Q: What does RPBE//rev-vdW-DF2 give for SiF2 bound to the silicon-terminated (10-11) face of hexagonal-phase MoSi2 (remark: the same calculation in rev-vdW-DF2 missed its lab check on binding energies)?
A: The harmonic Gibbs free energy of adsorption at 10 Pa and 200 °C is -0.35 eV, the harmonic Gibbs free energy of adsorption at 10 Pa and 300 °C is -0.10 eV and the harmonic Gibbs free energy of adsorption at 10 Pa and 400 °C is 0.15 eV.

Q: What does optB88-vdW//rev-vdW-DF2 give for N2H4 adsorbed on the Mo(110) surface (remark: the same calculation in rev-vdW-DF2 missed its lab check on binding energies)?
A: The harmonic Gibbs free energy of adsorption at 10 Pa and 200 °C is -0.42 eV, the harmonic Gibbs free energy of adsorption at 10 Pa and 300 °C is -0.17 eV and the harmonic Gibbs free energy of adsorption at 10 Pa and 400 °C is 0.09 eV.

Q: What does r2SCAN+rVV10//rev-vdW-DF2 give for atomic F adsorbed on Si/Ti-terminated C54-TiSi2(131) (axes a < b < c) (remark: the same calculation in rev-vdW-DF2 missed its lab check on binding energies)?
A: The harmonic Gibbs free energy of adsorption at 10 Pa and 200 °C is -4.74 eV, the harmonic Gibbs free energy of adsorption at 10 Pa and 300 °C is -4.54 eV and the harmonic Gibbs free energy of adsorption at 10 Pa and 400 °C is -4.34 eV.

Q: What does r2SCAN+rVV10//rev-vdW-DF2 give for CH3CH(CH3)CH2CH(CH3)CH3 adsorbed on the Ru(10-11) surface (remark: the same calculation in rev-vdW-DF2 missed its lab check on binding energies)?
A: The harmonic Gibbs free energy of adsorption at 10 Pa and 200 °C is 0.16 eV, the harmonic Gibbs free energy of adsorption at 10 Pa and 300 °C is 0.42 eV and the harmonic Gibbs free energy of adsorption at 10 Pa and 400 °C is 0.67 eV.

Q: What does rev-vdW-DF2 give for tmeda adsorbed on Si-terminated CoSi2(111) (tmeda: tetramethylethylenediamine) (remark: this method missed its lab check on binding energies)?
A: The harmonic Gibbs free energy of adsorption at 10 Pa and 200 °C is -0.09 eV, the harmonic Gibbs free energy of adsorption at 10 Pa and 300 °C is 0.21 eV and the harmonic Gibbs free energy of adsorption at 10 Pa and 400 °C is 0.51 eV.

Task: estimate the optB88-vdW//rev-vdW-DF2 result for Al(CH3)F2 adsorbed on the Rh(111) surface (remark: the same calculation in rev-vdW-DF2 missed its lab check on binding energies; some starts fell apart, so it may be short-lived).
Answer: harmonic Gibbs free energy of adsorption at 10 Pa and 200 °C 0.01 eV, harmonic Gibbs free energy of adsorption at 10 Pa and 300 °C 0.26 eV and harmonic Gibbs free energy of adsorption at 10 Pa and 400 °C 0.51 eV

Task: estimate the rev-vdW-DF2 result for adsorbed CO2 on Al/Ir-terminated IrAl(110) (remark: this method missed its lab check on binding energies).
Answer: harmonic Gibbs free energy of adsorption at 10 Pa and 200 °C 0.71 eV, harmonic Gibbs free energy of adsorption at 10 Pa and 300 °C 0.97 eV and harmonic Gibbs free energy of adsorption at 10 Pa and 400 °C 1.22 eV

Task: estimate the r2SCAN+rVV10//rev-vdW-DF2 result for AlH2(acac) adsorbed on Ni(111) (acac: acetylacetonate) (remark: the same calculation in rev-vdW-DF2 missed its lab check on binding energies; a bond is so stretched that an adsorbate may be little more than its pieces; a pose with a barely broken bond is lower; some starts fell apart, so it may be short-lived).
Answer: harmonic Gibbs free energy of adsorption at 10 Pa and 200 °C -1.09 eV, harmonic Gibbs free energy of adsorption at 10 Pa and 300 °C -0.79 eV and harmonic Gibbs free energy of adsorption at 10 Pa and 400 °C -0.49 eV

Task: estimate the r2SCAN+rVV10//rev-vdW-DF2 result for Al(CH3CH(CH2)CH3)2Cl(ads) on Al3Ta(110) (Al termination) (remark: the same calculation in rev-vdW-DF2 missed its lab check on binding energies; a pose with a barely broken bond is lower; some starts fell apart, so it may be short-lived).
Answer: harmonic Gibbs free energy of adsorption at 10 Pa and 200 °C -0.44 eV, harmonic Gibbs free energy of adsorption at 10 Pa and 300 °C -0.14 eV and harmonic Gibbs free energy of adsorption at 10 Pa and 400 °C 0.16 eV

Q: What does optB88-vdW//rev-vdW-DF2 give for Al(CH3CH(CH2)CH3)2F(ads) on Al3Ti(110) (Al termination) (remark: the same calculation in rev-vdW-DF2 missed its lab check on binding energies; some starts fell apart, so it may be short-lived)?
A: The harmonic Gibbs free energy of adsorption at 10 Pa and 200 °C is -0.18 eV, the harmonic Gibbs free energy of adsorption at 10 Pa and 300 °C is 0.12 eV and the harmonic Gibbs free energy of adsorption at 10 Pa and 400 °C is 0.42 eV.

Task: estimate the optB88-vdW//rev-vdW-DF2 result for CH3OH adsorbed on the Ir(111) surface (remark: the same calculation in rev-vdW-DF2 missed its lab check on binding energies).
Answer: harmonic Gibbs free energy of adsorption at 10 Pa and 200 °C 0.49 eV, harmonic Gibbs free energy of adsorption at 10 Pa and 300 °C 0.73 eV and harmonic Gibbs free energy of adsorption at 10 Pa and 400 °C 0.96 eV

Q: What does rev-vdW-DF2 give for Si2H6 adsorbed on Si-terminated MnP-type RhSi(011) (axes b < a < c) (remark: this method missed its lab check on binding energies; some starts fell apart, so it may be short-lived)?
A: The harmonic Gibbs free energy of adsorption at 10 Pa and 200 °C is 0.39 eV, the harmonic Gibbs free energy of adsorption at 10 Pa and 300 °C is 0.65 eV and the harmonic Gibbs free energy of adsorption at 10 Pa and 400 °C is 0.91 eV.

Task: estimate the optB88-vdW//rev-vdW-DF2 result for adsorbed SiCl2 on Ni/Si-terminated NiSi(111) (remark: the same calculation in rev-vdW-DF2 missed its lab check on binding energies).
Answer: harmonic Gibbs free energy of adsorption at 10 Pa and 200 °C -1.07 eV, harmonic Gibbs free energy of adsorption at 10 Pa and 300 °C -0.81 eV and harmonic Gibbs free energy of adsorption at 10 Pa and 400 °C -0.56 eV